DFT results

- LiScAlBiO6 (R3): r2SCAN+D3(BJ) static εr 14.0
- geikielite (magnesium titanium trioxide), -1.2% uniaxial strain along [1-100]: r²SCAN static εr 17.7; vs experiment: unstrained MgTiO3 (R-3): static permittivity = 17 (ceramic, at 5 GHz)
- BaSrHfPtO6 (Cm): GGA-PBEsol static εr 22.9
- Li2AcBSeS3 (Cm): GGA-PBEsol static εr 11.7
- delafossite CuGaO2 (R-3m), at 7.5 GPa: GGA-PBEsol static εr 10.3
- ordered Na0.75Li0.25Cl (Imm2): r²SCAN static εr 6.3
- chalcopyrite silver thioaluminate (I-42d), -2% uniaxial strain along [001]: r²SCAN static εr 7.6
- InGa2AlP4 (P-42m): GGA-PBEsol static εr 12.6
- CsIrS2 (R-3m): GGA-PBEsol static εr 12.7
- In3AlP3As (Amm2), +2.4% biaxial strain in the (010) plane: r²SCAN (remark: doubtful) static εr 12.7
- K4H3F (I4/mmm): r²SCAN static εr 6.9
- SiN2 (Pa-3), -2% uniaxial strain along [111]: N12 static εr 10.9
- VRuAs (F-43m): r²SCAN static εr 45.0
- AgCd2InSe2S2 (Fmm2), on the lattice of NaCd2InSe2S2: r²SCAN (remark: doubtful) static εr 10.6
- NbCoPb (F-43m): DFT-LDA (remark: doubtful) static εr 37.6
- NaBeP (P4/nmm): r2SCAN+D3(BJ)-ATM static εr 11.5
- Cs2AgBiCl6 double perovskite (Fm-3m), -1.6% biaxial strain in the (001) plane: GGA-PBEsol static εr 13.2
- Mg4TaNbN6 (C2): GGA-PBEsol static εr 26.3
- KLuRuH6 (F-43m): r²SCAN static εr 22.7
- Sc3GaO6 (R-3): r2SCAN+D3(BJ) static εr 13.7
- AcHgO6I (P312), +3% biaxial strain in the (10-10) plane, other dimensions held: r²SCAN static εr 17.8
- YClBr2 (C2/m): DFT-LDA static εr 6.3
- Cd5MgS4Se2 (Pmm2): r²SCAN static εr 8.8
- Ca2ZnAs2 (Cmc21): GGA-PBEsol (remark: doubtful) static εr 18.2